crystal; system; functional; remark; result
bare TiN(100) slab; "reaction [CH3O]* + Ru(tmm)(CO)3 → [CH3O]Ru(tmm)(CO)2* + CO (Ru(tmm)(CO)3 = tricarbonyl(trimethylenemethane)ruthenium) at a full inhibitor layer of trimethoxy(phenyl)silane (bound by SiPh(OMe)3 → SiC8H11O2* + CH3O*; 1.1 per nm²), cell footprint 1.78 nm², gas pressure set to 10 Pa"; transition-state theory on r2SCAN+rVV10; "not checked against measurements; with estimated vibrations"; "E_a for desorption of the gaseous product (Arrhenius, 250 °C) 0.68 eV; log₁₀ of the Arrhenius prefactor for desorption of the gaseous reaction product, in s⁻¹, at 250 °C 16.1; log10(k_des/s⁻¹) of the gaseous product at 250 °C 9.5"
bare Ru(0001); "reaction C7H18NSi* + H2O → SiMe3(NEt2) + OH* at a full inhibitor layer of (diethylamino)trimethylsilane (bound by SiMe3(NEt2) → SiC7H18N* + ½ H2; 1.9 per nm²), 1.57 nm² cell"; r2SCAN+rVV10; "this method missed its lab check on layers' densities and losses; other bonds change too"; "reaction energy between isolated reactants and isolated products 0.61 eV; by-product desorption energy 1.12 eV"
methylated a-SiO₂ representing SiOCH, with surface densities of 2.8 nm⁻² for Si-CH₃ and 1.4 nm⁻² for OH; reaction O-H* + Ru(EtCp)(dmpd) → O-Ru(dmpd)* + EtCpH (Ru(EtCp)(dmpd) = (2,4-dimethylpentadienyl)(ethylcyclopentadienyl)ruthenium), cell footprint 1.45 nm², gas pressure set to 10 Pa; transition-state theory on optB88-vdW//r2SCAN+rVV10; "r2SCAN+rVV10 missed its lab check on sticking probabilities; one patch of a glass that a learned potential made; the slab may have a lower form"; log10 of the rate constant from the adsorbed state in s⁻¹ at 250 °C -2.7
amorphous HfO₂ surface with an OH density of 6.7 nm⁻²; "HfCl4 adsorbed on a full inhibitor layer of pinacolborane (bound by HBpin + H* → BC6H12O2* + H2; 3.3 per nm²), cell footprint 1.19 nm²"; ωB97M-V//r2SCAN+rVV10; "not checked against measurements; one patch of a glass that a learned potential made"; molecular adsorption energy (negative if bound) -0.50 eV
bare Cu(111); "reaction [C2H3O2]* + CoCp(CO)2 → [C2H3O2]Co(C5H5)(CO)* + CO (CoCp(CO)2 = dicarbonyl(cyclopentadienyl)cobalt) at a full inhibitor layer of acetic acid (bound by AcOH → C2H3O2* + ½ H2; 6.7 per nm²), 1.48 nm² cell"; r2SCAN+rVV10; "not checked against measurements; its electronic state is in doubt"; "apparent activation energy relative to the separated reactants 1.28 eV; barrier height measured from the adsorbed state 1.73 eV"
bare W(110); reaction Ru(acac)3 → Ru(acac)2* + acac* (Ru(acac)3 = tris(acetylacetonato)ruthenium), 1.48 nm² cell, gas at 10 Pa; transition-state theory on r2SCAN+rVV10; "this method missed its lab check on sticking probabilities; a higher saddle may lie on the way; a lower path may exist; a structure isn't fully relaxed; crowded by its periodic images; the adsorbed molecule has a nearly broken bond"; "Arrhenius activation energy referenced to the adsorbed state at 250 °C 1.72 eV; log10(A / s⁻¹) for the reaction from the adsorbed state at 250 °C 14.9; log10 of the rate constant from the adsorbed state in s⁻¹ at 250 °C -1.7; log10(r_fwd / s⁻¹) per site at 250 °C, reverse reaction neglected -1.7"
a-Si₃N₄ slab terminated by NH₂ (4.3 nm⁻²) and NH (4.3 nm⁻²); "MoO2Cl2 adsorbed on a full inhibitor layer of octylphosphonic acid (bound by OctPO3H2 + NH2* → PC8H18O3* + NH3; 4.3 per nm²), less one molecule per cell,, cell footprint 1.16 nm²"; transition-state theory on r2SCAN+rVV10; "not checked against measurements; one patch of a glass that a learned potential made; the reference layer relaxed to a lower form; the slab has a lower form; with estimated vibrations"; base-10 logarithm of the rate constant for desorption of the intact molecule in s⁻¹ at 250 °C 12.5
wurtzite-type CoO(0001) surface with a bridging OH coverage of 5.7 nm⁻² (model of the native oxide of Co); bis(cyclopentadienyl)dimethylhafnium adsorbed, cell footprint 1.40 nm²; transition-state theory on HSE06-D3(BJ)//r2SCAN+rVV10; not checked against measurements; "Arrhenius E_a for molecular desorption at 250 °C 0.76 eV; base-10 logarithm of the rate constant for desorption of the intact molecule in s⁻¹ at 150 °C 8.5; base-10 logarithm of the rate constant for desorption of the intact molecule in s⁻¹ at 250 °C 10.3; base-10 logarithm of the rate constant for desorption of the intact molecule in s⁻¹ at 350 °C 11.4; base-10 logarithm of the rate constant for desorption of the intact molecule in s⁻¹ at 450 °C 12.3"
amorphous Al₂O₃ surface with an OH density of 7.2 nm⁻²; "reaction O-H* + MoCl5 → O-MoCl4* + HCl at a full inhibitor layer of acetylacetone (enol) (bound by Hacac + OH* → C5H7O2* + H2O; 3.6 per nm²), less one molecule per cell,, cell footprint 1.11 nm², gas pressure set to 10 Pa"; transition-state theory on r2SCAN+rVV10; "not checked against measurements; a product has no bond to the surface, and might desorb; a surface atom is drawn up, over an unknown barrier; from a constrained structure, not a true saddle; one patch of a glass that a learned potential made; the slab has a lower form; the top may be a constrained point on the way into the layer; with estimated vibrations"; "log10 of the net rate per site in s⁻¹ at 250 °C, for this reaction in the absence of competing ones 2.3; log10 of the net rate per site in s⁻¹ at 400 °C, for this reaction in the absence of competing ones 1.7; log10 of the net rate per site in s⁻¹ at 550 °C, for this reaction in the absence of competing ones 1.3"